With r2SCAN+rVV10 with HSE06 band edges, we obtain for Cu₃Au(111) on tetragonal zirconia-type ZrO₂(101) an n-type barrier height of 1.81 eV.
Calculations on I4/mcm Pt3Ge(101) on P42/mnm SnO2(101) with r2SCAN+rVV10 yield a d_min (film–substrate) of 1.84 Å and an interface dipole barrier of -0.98 eV.
Calculations on P4/mmm NbRu(111)/P3̄m1 Pr₂O₂S(011̄1) with r2SCAN+rVV10 (remark: this method failed a lab check: work of separation) yield an ideal work of separation (W_sep) of 1.99 J/m^2.
With r2SCAN+rVV10 with HSE06 band edges, we obtain for a Fe(110) contact to 1L h-BN an n-type barrier height of 2.219 eV and a p-type barrier height of 3.402 eV.
Calculations on P63/mcm Y5Si3(0001) on P63/mmc MoS2(0001) with r2SCAN+rVV10 yield a d_min (film–substrate) of 2.73 Å and an interface dipole barrier of -2.31 eV.
Calculations on the AlGaN (Al fraction 0.1875)/GaN interface (substrate: ZnO(0001)) with HSE06 with spin–orbit coupling (remark: this method failed a lab check: barrier for holes) yield a valence band step from GaN to Al₀.₁₈₇₅Ga₀.₈₁₂₅N of -0.095 eV.
Calculations on the Y₃Si₅/Si(110) interface, with interfacial F with r2SCAN yield an interfacial energy per unit area (γ_int) of -0.53 J/m^2.
Calculations on F-43m CdSe(100) on F-43m InP(100), fit 2 with r2SCAN+rVV10 with dielectric-dependent hybrid r2SCAN band edges yield a valence band step from InP to CdSe of -0.30 eV.
Calculations on the SrHfO₃/PbSn₀.₅Ti₀.₅O₃ interface (substrate: Sr₀.₅Pb₀.₅Zr₀.₇₅Hf₀.₂₅O₃(001)) with a dielectric-dependent hybrid with spin–orbit coupling yield a valence band step from PbSn₀.₅Ti₀.₅O₃ to SrHfO₃ of -1.169 eV, a calculated Eg(SrHfO₃) of 6.417 eV and a calculated Eg(PbSn₀.₅Ti₀.₅O₃) of 2.931 eV.
With r2SCAN, we obtain for the amorphous ZrO₂–crystalline AlV interface, with 7 O/nm² at the interface (remark: a learned potential made the glass) a separated-electrode WF of 4.488 eV and a W_sep (unrelaxed) of 2.694 J/m^2.
Calculations on Zn0.125Cd0.5625Mg0.3125Se/ZnTe on ZnTe(001) with HSE06 with spin–orbit coupling yield a conduction band step from Zn₀.₁₂₅Cd₀.₅₆₂₅Mg₀.₃₁₂₅Se to ZnTe of 1.003 eV, a valence band step from ZnTe to Zn₀.₁₂₅Cd₀.₅₆₂₅Mg₀.₃₁₂₅Se of -0.980 eV, a calculated Eg(Zn₀.₁₂₅Cd₀.₅₆₂₅Mg₀.₃₁₂₅Se) of 1.967 eV and a calculated Eg(ZnTe) of 1.989 eV.
Calculations on Pmc2₁ ScAlN₂(010) [wurtzite (10-10)] on Pna2₁ MgGeN₂(100) with r2SCAN+rVV10 with HSE06 band edges yield a valence band step from MgGeN₂ to ScAlN₂ of -0.04 eV and a conduction band step from MgGeN₂ to ScAlN₂ of 0.00 eV.
Calculations on a Fe(110) contact to 1L GaTe with r2SCAN+rVV10 with HSE06 band edges (remark: this method failed a lab check: a barrier's change between two contacts, against spectra) yield an n-type barrier height of 0.636 eV and a p-type barrier height of 1.486 eV.
Calculations on the Ga/4H-SiC(0001̄) interface with r2SCAN yield an interfacial energy per unit area (γ_int) of 1.42 J/m^2.
With r2SCAN+rVV10 with HSE06 band edges, we obtain for P6₃mc CdSe(112̄0) on P4₂/nmc ZrO₂(001) a valence band step from ZrO₂ to CdSe of 2.39 eV and a conduction band step from ZrO₂ to CdSe of -1.84 eV.
With r2SCAN+rVV10, we obtain for Cr(110) on MoB(112) (α-MoB structure) (remark: this method failed its lab check) a separation work of 4.43 J/m^2, a metal–substrate work of adhesion Wa (not exceeding 2σ_metal) of 4.43 J/m^2 and a contact angle θ of 66 °.
Calculations on Pm3̄m Sc₃InN(100)/Pm3̄m ScPt(110) with r2SCAN+rVV10 yield an ideal work of separation (W_sep) of 2.51 J/m^2, a d_min (film–substrate) of 2.38 Å and a work function of Sc₃InN minus that of ScPt of -0.29 eV.
Calculations on Fm3̄m MgO(100) on F4̄3m SiC(110) with r2SCAN+rVV10 with HSE06 band edges yield a valence band step from SiC to MgO of -2.02 eV and a conduction band step from SiC to MgO of 2.45 eV. In the lab, the interface of MgO with SiC (4H) shows a valence band offset of 3.65 eV (in size, 8 degree miscut substrate, photoemission) and a conduction band offset of 0.92 eV (in size, 8 degree miscut substrate, photoemission).
With r2SCAN with HSE06 band edges, we obtain for Hf5Ge3 on AlGaAs2(110) (remark: this method failed its lab check) an n-type barrier height of 0.71 eV and a p-type barrier height of 1.03 eV.
With r2SCAN+rVV10, we obtain for P4/mmm BaNb₇O₉(001)/I4/mcm Ta₂Ni(110) an ideal work of separation (W_sep) of 2.86 J/m^2, a d_min (film–substrate) of 2.09 Å and a work function of BaNb₇O₉ minus that of Ta₂Ni of -0.94 eV.
Calculations on the ZrGa/CdSe(0001) interface with r2SCAN yield an interfacial energy per unit area (γ_int) of -0.95 J/m^2.
With HSE06 with spin–orbit coupling, we obtain for the InGaP (In fraction 0.3125)/AlAsP (P fraction 0.375) interface (substrate: GaAs(001)) a conduction band step from In₀.₃₁₂₅Ga₀.₆₈₇₅P to AlAs₀.₆₂₅P₀.₃₇₅ of -0.288 eV, a valence band step from AlAs₀.₆₂₅P₀.₃₇₅ to In₀.₃₁₂₅Ga₀.₆₈₇₅P of 0.263 eV, a calculated Eg(In₀.₃₁₂₅Ga₀.₆₈₇₅P) of 1.960 eV and a calculated Eg(AlAs₀.₆₂₅P₀.₃₇₅) of 1.935 eV.
Calculations on F4̄3m GaAs(110)/Fm3̄m CrN(100) with r2SCAN+rVV10 yield an ideal work of separation (W_sep) of 0.72 J/m^2, a d_min (film–substrate) of 2.54 Å and an interface dipole barrier of 0.54 eV.
Calculations on Fddd TiGe₂(010)/P4₂/mnm CrO₂(101) with r2SCAN+rVV10 yield an ideal work of separation (W_sep) of 2.58 J/m^2, a d_min (film–substrate) of 1.81 Å and a work function of TiGe₂ minus that of CrO₂ of -1.39 eV.